## inverse spinel Mg2SnO4 (space group Imma, No. 74)
HSE06 results
computed E_gap: 4.48 eV

## (111)-oriented ReCo2 surface (space group Fd-3m, No. 227)
r²SCAN results
γ_surf: 3.05 J/m2

## ZnInAlS4 (space group I-4, No. 82)
r²SCAN results
crystal density: 3.50 g cm⁻³
formation energy with respect to competing phases: 3 meV/atom
cohesive energy (E_coh): 3.77 eV/atom

## (301)-oriented Ca2AlCrO5 surface (space group Ima2, No. 46)
r²SCAN results
remark: may be polar
γ_surf: 1.73 J/m2

## Li2MnTeO6 (space group R3, No. 146)
r2SCAN+U results
max. atomic moment: 2.62 μB
Js: 0.37 T
E(lowest non-FM order) − E(FM): 5 meV per magnetic atom

## AlN (space group F-43m, No. 216)
HSE06, without spin-orbit coupling results
computed band gap Eg in the photovoltaic cell: 4.56 eV
experiment: band gap 5.34 eV (zinc blende, indirect)

## (001)-oriented Fe7Ni5 surface (space group P4/mmm, No. 123)
r²SCAN results
γ_surf: 2.43 J/m2

## Sr2MgH6 (space group P-3m1, No. 164)
r²SCAN results
elastic shear modulus: 39 GPa
Young modulus: 92 GPa

## (013)-oriented YMnAl surface (space group Imma, No. 74)
r²SCAN results
γ_surf: 1.38 J/m2

## Eu3CdO (space group Pm-3m)
r²SCAN results
compression modulus: 47 GPa

## Cs2NaTlF6 (space group Fm-3m, No. 225)
r²SCAN results
formation energy from the elements: -2.69 eV/atom

## ZnSiAsP (space group I212121, No. 24)
r2SCAN+rVV10 results
magnetic moment per atom: 0.00 μ_B/atom

## (001)-oriented Fe8Pt surface (space group I4/mmm, No. 139)
r²SCAN results
γ_surf: 2.28 J/m2

## (0001)-oriented Sb2TeBr surface (space group R-3m, No. 166)
r2SCAN+rVV10 results
ionisation energy: 5.34 eV

## RbSrBr3 (space group Cmcm, No. 63)
r²SCAN results
formation energy from the elements: -2.26 eV/atom

## KYBeF6 (space group P21/m)
r²SCAN results
crystal density: 3.54 g cm⁻³
formation energy with respect to competing phases: -19 meV/atom
cohesive energy (E_coh): 5.45 eV/atom

## As4S3 (space group Pnma), (111) surface
r2SCAN+rVV10 results
γ_surf: 0.15 J/m2

## Y2NpS3 (space group I4/mmm, No. 139)
r²SCAN results
cell volume per atom: 21.5 Å³/atom

## ZnInAsS (space group R3m, No. 160)
HSE06 results
computed minimum vertical gap between the valence and conduction bands: 0.92 eV
computed energy gap including spin-orbit interaction: 0.79 eV

## ZrTiC (space group R3m, No. 160)
r²SCAN results
elastic shear modulus: 76 GPa
Young modulus: 191 GPa

## (10-11)-oriented FeCo6 surface (space group R-3, No. 148)
r²SCAN results
γ_surf: 2.71 J/m2

## MgO (space group Fm-3m, No. 225)
r2SCAN+rVV10 results
formation energy from the elements: -3.03 eV/atom
experiment: formation enthalpy -602 kJ/mol (298 K)

## (011)-oriented Tl4SeI2 surface (space group Pbam, No. 55)
r2SCAN+rVV10 results
γ_surf: 0.28 J/m2

## Bi2WO6 (space group C2/m)
r²SCAN results
crystal density: 9.30 g cm⁻³
formation energy with respect to competing phases: 20 meV/atom
cohesive energy (E_coh): 5.09 eV/atom
experiment: Bi2WO6 (Pca21): density 9.5 g/cm³